DFT results

wurtzite AlN, magnesium–silicon defect pair (Mg(Al)–Si(Al)), charge +1, spin 1/2, about C1 symmetry, nucleus: Al with 4 N at 1.89 to 1.90 Å, 2.87 Å from the atom with the most spin by DD-PBE0 on HSE06 geometries -> net unpaired spin inside the atomic Voronoi polyhedron -0.004 electrons
hexagonal wurtzite Al0.67Sc0.33N with a cation-site Zn fraction of 8.33% and an anion-site O fraction of 8.33%, zero stress, single Al28Sc16Zn4N44O4 SQS, homogeneous polarization switching via the nonpolar h-BN-like phase by DFT (r2SCAN) (remark: the same calculation in r2SCAN+rVV10 missed its lab check; real films switch at far lower fields) -> intrinsic coercive field for forward switching, from the steepest slope of the energy path 13.2 MV/cm, ideal coercive field from the steepest point of the switching energy profile, backward 12.3 MV/cm
CoSi2 (space group Fm-3m, no. 225), beryllium atom occupying a silicon lattice site, chemical potentials bounded by the elemental phases or spontaneous vacancy formation, competing compounds not considered by optB86b-vdW on r2SCAN geometries (remark: not checked against measurements) -> dissolution energy of Be from bulk Be (Co-rich) 0.27 eV, dissolution energy of Be from bulk Be (Si-rich) 0.94 eV
amorphous In-Ga-Zn oxide (In:Ga:Zn = 3:1:1), In atom (bonded to 5 O; 3.74 Å from the defect) at an O vacancy with one H 4.0 Å away (charge -1; as H on metal; the missing O was bonded to 2 In and 2 Zn; the metals nearest to the vacant site are Ga at 1.6 Å, In at 1.6 Å, Zn at 2.1 Å, Ga at 3.2 Å and Zn at 3.4 Å) by LAK on r2SCAN geometries (remark: such values missed their lab check, which had only other elements; a learned potential made the glass; it may ionize in a larger cell; metals trap two of the electrons, and in HSE06 such forms are almost never as stable as charge +1) -> C_Q(¹¹⁵In) 312 MHz
amorphous In-Ga mixed oxide with a molar In-to-Ga ratio of 2:1, O atom (bonded to 3 In and 1 Ga at 1.89 to 2.60 Å), quenched structure 5, no defects by r2SCAN with semicore states (remark: such values missed their lab check; a learned potential made the glass) -> ¹⁷O quadrupole coupling C_Q (eQV_zz/h) 4.52 MHz
Rh(CH2CHCHCH2)Cp adsorbed on Rh(100) by rev-vdW-DF2 (remark: an adsorbate's ring lies on the surface, and has nearly left its metal) -> ΔE_ZPE upon adsorption -0.2 eV, net charge of the adsorbed species by Bader analysis -0.36 e, work-function difference between the surface with and without the adsorbate, one adsorbate per 1.82 nm² -0.90 eV, maximum harmonic vibrational wavenumber of the adsorbate 3103 cm-1
rutile TiO2, clean (110) surface, ordered monolayer of the amine C4H11N (R-NH2 → RNH2*, R = butyl), 2.61 molecules/nm², 1 per cell by rev-vdW-DF2 (remark: not checked against measurements; sensitive to the slab's thickness) -> per-molecule reaction energy ΔEr (from the uncoated surface and gaseous reactant, ΔEr < 0 favorable) -1.65 eV, energy change per unit area on reaction of the gas with the uncoated surface (negative if energy is released) -4.3 eV/nm²
α-Al2O3 (space group R-3c, no. 167), silicon–silicon defect pair (Si(Al)–Si(Al)), charge +1, spin 1/2, about C1 symmetry, nucleus: O with 3 Al at 1.80 to 1.91 Å, 2.3 Å from the atom with the most spin by PBEsol on HSE06 geometries (remark: this charge is never the stable one) -> a_iso(¹⁷O) -89.4 MHz, ¹⁷O anisotropic hfi parameter (A∥ − a)/2 -10.8 MHz, ¹⁷O quadrupole coupling constant 2.03 MHz, net unpaired spin inside the atomic Voronoi polyhedron 0.082 electrons
gaseous NiCl2, name: nickel dichloride by r2SCAN-D4//ωB97X-D3(BJ) (remark: not checked against measurements; this method's vertical and adiabatic electronic energies are in an impossible order, so at least one is poor) -> vertical IP 10.76 eV
a-InGaZnO (In:Ga:Zn = 2:3:1), Zn atom (bonded to 5 O; to 4 O without the defect; 2.40 Å from the defect) at interstitial H (charge -1; as a hydroxyl; nearest metals Zn at 2.4 Å, In at 2.5 Å, In at 2.5 Å, Ga at 2.7 Å and Ga at 2.7 Å) by DFT (r2SCAN) (remark: such values missed their lab check; a learned potential made the glass; metals trap two of the electrons, and in HSE06 such forms are almost never as stable as charge +1) -> C_Q(⁶⁷Zn) 16.2 MHz, asymmetry ηQ of the quadrupole coupling tensor 0.65
parallel bilayer of GaSe-type AlS on PtS2 with its upper layer shifted 5/6 of the cell's long diagonal from AbC CaaC stacking, site letters ordered from the bottom, upper-case letters for anions, strained to a shared in-plane lattice, AbC AbbA configuration at 1/3 by r2SCAN+rVV10 (remark: not checked against measurements) -> energy relative to AbC AbbA stacking 41.54 meV per unit cell, interlayer spacing d (between the facing atomic planes) 3.491 Å, ΔV (top vacuum − bottom vacuum) 96.2 mV
Ta substituting for Ir at the Σ5 (310)[001] symmetric tilt grain boundary in IrAl with the CsCl structure, preferred segregation site, areal solute density 1/0.85 nm⁻² by DFT (r2SCAN) -> shortest Ta–Al interatomic distance involving the solute 2.72 Å, shortest Ta–Ir interatomic distance involving the solute 2.77 Å, Bader charge on the Ta solute atom 0.54 e, Hirshfeld magnetic moment on the Ta solute atom 0.33 Bohr magnetons, site volume of the Ta solute from Voronoi tessellation 16.6 Å3
otherwise clean pseudomorphic Si0.5Ge0.5(001)-2×1 on Si (−2.0% in-plane strain), reaction BCl2* → BCl* + Cl* (decomposition of an adsorbed fragment; the group's Cl moves to a surface Si atom that is two bonds from its site, and its B atom bonds to a surface Ge atom that is two bonds from its site) at the two atoms of one dimer (Si-BCl2 and Si-Cl), surface supercell of 2.36 nm² by rev-vdW-DF2//r2SCAN+rVV10 (remark: not checked against measurements; one random arrangement of the alloy) -> reaction energy to the product at the most stable site found 0.07 eV
CuI + SiCl2 → Cu(SiCl2I) (insertion, gas phase) by transition-state theory with Eckart tunneling on PBE0-D3(BJ)//ωB97X-D3(BJ) (remark: the same calculation in ωB97M-V missed its lab check on rates; in ωB97M-V at 300 °C it's limited by collisions, so only an upper bound; overstated, as the saddle lies below the reactants; may be far slower at low pressure) -> decadic logarithm of the reaction rate constant in cm³ per molecule per second at 100 °C in the high-pressure limit -9.6, decadic logarithm of the reaction rate constant in cm³ per molecule per second at 200 °C in the high-pressure limit -9.5, decadic logarithm of the reaction rate constant in cm³ per molecule per second at 300 °C in the high-pressure limit -9.5, decadic logarithm of the reaction rate constant in cm³ per molecule per second at 400 °C in the high-pressure limit -9.4
clean gold (111) surface, ordered monolayer of the sulfonic acid C6H6O3S (R-SO3H → RSO3* + ½ H2, R = phenyl), 4.58 molecules/nm², 2 per cell by BEEF-vdW on rev-vdW-DF2 geometries (remark: not checked against measurements; without the herringbone reconstruction) -> per-molecule reaction energy ΔEr (from the uncoated surface and gaseous reactant, ΔEr < 0 favorable) -0.08 eV, work function of the bare surface 5.38 eV
α-quartz SiO2 (space group P3221), S on O's site next to Sn on Si's site, charge +3, spin 1/2, about C1 symmetry, nucleus: O with 2 Si at 1.59 to 1.63 Å, 3.91 Å from the atom with the most spin by PBEsol on HSE06 geometries -> a_iso(¹⁷O) -1.91 MHz, ¹⁷O anisotropic hfi parameter (A∥ − a)/2 -1.06 MHz, ¹⁷O quadrupole coupling constant -5.17 MHz, net unpaired spin inside the atomic Voronoi polyhedron 0.006 electrons
N_O accompanied by added H near the interface of an a-SiO2 layer on a-InGaZnO4 (model #2), 6.4 Å deep in a-InGaZnO4, measured from interface 1 by hybrid DFT (HSE06) (remark: one site in one model) -> total spin magnetisation in charge state +2 0.00 Bohr magnetons
reaction Ru(chd)(CO)3* → Ru(chd)(CO)2* + CO* on Ru(10-15) precovered with 11.8 H per nm², 1.69 nm² cell, chd: 1,3-cyclohexadiene by optB88-vdW//rev-vdW-DF2 (remark: the same calculation in rev-vdW-DF2 missed its lab check on clean surfaces' barriers; no saddle, as the path falls straight to the products; the top lies below the separated reactants or products) -> apparent barrier along the proposed path, referenced to the gas-phase reactant -2.24 eV
diamond cubic Si (space group Fd-3m, no. 227), arsenic–chlorine defect pair (As(Si)–Cl(i)), total spin moment of 1 μB in the +1 charge state and 0 μB in the 0 charge state, with a metastable structure in the +1 charge state by hybrid DFT (HSE06) (remark: it has rearranged away from the named sites; one charge is never the lowest (negative U)) -> (+1/0) CTL above the VBM 0.18 eV, donor ionization energy (+1/0) 0.96 eV
diamond (C), native carbon interstitial, total spin moment of 1 μB in the -1 charge state and 0 μB in the -2 charge state, with a metastable structure in the -1 charge state by hybrid DFT (HSE06) (remark: such barriers missed their lab check, and real ones can be far lower) -> classical thermal barrier for electron capture from the 1D configuration-coordinate model, starting charge state -1 0.29 eV, electron capture barrier from Marcus theory (initial charge state -1) 0.28 eV
amorphous In-Zn mixed oxide with a molar In-to-Zn ratio of 1:2, O atom (bonded to 3 In and 1 Zn; 3.78 Å from the defect) at an O vacancy (charge +2; the missing O was bonded to 2 In and 2 Zn; nearest metals Zn at 2.2 Å, In at 2.5 Å, In at 2.6 Å, Zn at 2.7 Å and Zn at 3.1 Å) by LAK on r2SCAN geometries (remark: such values missed their lab check; a learned potential made the glass) -> ¹⁷O quadrupole coupling C_Q (eQV_zz/h) -1.49 MHz
4H-SiC, arsenic–nitrogen defect pair (As(Si)–N(i)), most stable geometry for each charge state by DD-r2SCAN (remark: not checked against measurements) -> minimum principal component of the elastic dipole tensor for q = 0 (positive = expansive) 5.0 eV, intermediate principal elastic dipole component, charge 0 (sign convention: positive = expansive) 12.9 eV, largest principal value of the elastic dipole tensor in charge state 0 (positive for lattice expansion) 34.6 eV
a-InGaZnO (In:Ga:Zn = 2:1:2), In atom (bonded to 6 O; 2.65 Å from the defect) at interstitial H (charge -1; as a hydroxyl; nearest metals In at 2.6 Å, Zn at 2.6 Å, Zn at 2.6 Å, In at 2.7 Å and In at 2.8 Å) by LAK on r2SCAN geometries (remark: such values missed their lab check, which had only other elements; a learned potential made the glass; it may ionize in a larger cell; metals trap two of the electrons, and in HSE06 such forms are almost never as stable as charge +1) -> C_Q(¹¹⁵In) 230 MHz
aqueous F⁻-assisted H2O2 oxidation of the Ge-H bond of Ge(SiH3)3-H, a cluster model for SiGe, one-step oxidation mechanism, with 3 additional explicit waters, etchant as a preformed complex at 1 M by r2SCAN-D4/SMD//B3LYP-D4 (remark: this method missed its lab check) -> free energy of the pre-reaction complex with respect to the isolated reactants at 25 °C 21.5 kJ/mol, Gibbs energy barrier ΔG‡ from separated reactants, new Ge-O and H-O bonds, cleaved Ge-H and O-O bonds and H transfer, 25 °C 86.5 kJ/mol, Gibbs free energy of the product complex relative to the separated reactants at 25 °C -321.0 kJ/mol
[Pt(NH3)(OH)4(H2O)] in aqueous solution, octahedrally coordinated, singlet spin state by B3LYP-D4/C-PCM with 12 explicit outer waters -> dav(Pt–N_ammine) 2.058 Å, mean platinum–oxygen distance for coordinated OH⁻ 2.016 Å, average Pt–O distance to the coordinated water molecules 2.060 Å, number of solute–H···OH₂ hydrogen bonds to the outer waters 7, number of hydrogen bonds accepted from outer-sphere water molecules 7
p(2×2) asymmetric-dimer reconstruction of clean Ge(100), O atom (bonded to O, and to Ge of the surface; one of 2 alike) of intact adsorbed O3, θ = 0.78 nm⁻² by PBEsol ΔSCF on r2SCAN+rVV10 geometries (remark: at best metastable, as a reacted form is lower; less sure, as electrons probably drifted into a level that the hole pulls down) -> O 1s BE (vs. E_vac of the adsorbate-free surface, one-point calibration to experiment) 536.12 eV
In_Sc in ScSi(010) (Sc termination, depth 4.8 Å), lattice parameters c < a < b by RPBE on rescaled rev-vdW-DF2 geometries (remark: the same calculation in rev-vdW-DF2 missed its lab check on pure metals) -> formation energy of substitutional In at the Sc site relative to InH3(g) − 3/2 H2(g) and Sc(s) 1.06 eV
ZrHfO4 (space group P-1, no. 2), palladium atom occupying a hafnium lattice site, chemically ordered alloy by hybrid DFT (HSE06) (remark: a charge may not be stable) -> ZPL of the conduction-band-to-defect transition (initial charge state -1) 3.05 eV, Franck-Condon shift dFC for capture of an electron by a center of charge -1 1.91 eV, average phonon energy for electron capture in charge state -1 45 meV, configuration-coordinate crossing-point barrier for electron capture by the -1 charge state 0.17 eV, peak photon energy emitted if electron capture by the -1 charge state is radiative 1.14 eV, luminescence band width at room temperature for capture of an electron by the defect with charge -1 0.82 eV
amorphous SrTiO3, reaction Sr-O + NH3 → Sr-NH2 + H-O of one molecule with one Sr-O bond, at one 2.54 Å bond picked for a low transition state, with the attacked Sr bonded to 6 O, and the leaving O to 1 Ti and 3 Sr at angles of 98°, 109° and 133° to the bond, at the transition state by r2SCAN+rVV10 (remark: a learned potential made the glass; other bonds change too; the attacked bond doesn't fully break) -> imaginary frequency (rest of the glass fixed) 734 cm-1, separation between the Sr under attack and the departing O 2.64 Å, distance between the attacked Sr and the N of the molecule 2.78 Å, internuclear distance r from the transferred H to the N of the attacking molecule 1.38 Å, distance between the leaving O and the transferred H 1.17 Å
ZnGaInO4 (space group P2/m, no. 10), fluorine–tungsten defect pair (F(O)–W(In)), cation-ordered model, In site with 6 nearest-neighbour O averaging 2.19 Å, O site with 1 Ga and 3 In nearest neighbours averaging 2.15 Å, net spin moment 1 μB for charge +3 and 2 μB for charge +2 by DD-r2SCAN (remark: the pair isn't bound at some charges) -> (+3/+2) CTL above the VBM 2.85 eV, (+3/+2) CTL below the CBM 1.24 eV
a perfect crystal of fcc Cu, pulled normal to (117) at 0 K with the lateral lattice held and no shear, in its smallest cell, which allows no slip, tension positive by DFT (PBEsol) -> stress along the loading direction at 0% strain 0.0 GPa, stress along the loading direction at 3% strain 5.7 GPa, stress along the loading direction at 6% strain 10.5 GPa, stress along the loading direction at 9% strain 14.6 GPa, stress along the loading direction at 12% strain 17.9 GPa, stress along the loading direction at 15% strain 20.6 GPa
TiN(111) with a full NH adlayer extending the nitrogen sublattice, Ti atom (in C6H18N3Ti; bonded to 3 N, and to 3 N of the surface) of the adsorbed product of the step N-Ti(NEtMe)3* + NH3 → N-Ti(NH2)(NEtMe)2* + HNEtMe (earlier: Ti(NEtMe)4 binds at N-H and loses NEtMe as HNEtMe), θ = 1.08 nm⁻² by RPBE ΔSCF on r2SCAN+rVV10 geometries (remark: not checked against measurements; an idealized termination; the product may have lower forms; less sure for a transition metal in a compound) -> core-level Ti 2p3/2 binding-energy shift (relative to Ti bonded to 4 N in gaseous Ti(NEtMe)4, after adding the adsorbate-free surface's work function) -2.22 eV